Compound	Symmetry	Functional	Result
tetragonal Bi₂OS₂	P4/nmm	MACE-MPA-0+D3(BJ) (machine-learned potential)	elastic constant C44 16.44 GPa; Hill-averaged Poisson ratio 0.326
tetragonal Cu₈Ga	I4/mmm	PET-OMat-S (machine-learned potential)	elastic constant C44 68.48 GPa; Hill-averaged Poisson ratio 0.348; longitudinal sound velocity vl (polycrystalline) 4.707 km/s; transverse elastic wave velocity in the polycrystal 2.270 km/s; Debye temperature from elastic wave velocities 330.5 K
La2PtAuGa4Al8	I4/mmm	PET-OMat-S (machine-learned potential)	elastic constant C44 47.98 GPa; Hill-averaged Poisson ratio 0.311; longitudinal sound velocity vl (polycrystalline) 4.663 km/s; transverse elastic wave velocity in the polycrystal 2.440 km/s; Debye temperature from elastic wave velocities 301.6 K
tetragonal Ta₅W₂	I4/mmm	PET-OMAD-S (machine-learned potential)	elastic constant C44 53.17 GPa; Hill-averaged Poisson ratio 0.382; longitudinal sound velocity vl (polycrystalline) 3.929 km/s; transverse elastic wave velocity in the polycrystal 1.720 km/s; Debye temperature from elastic wave velocities 224.6 K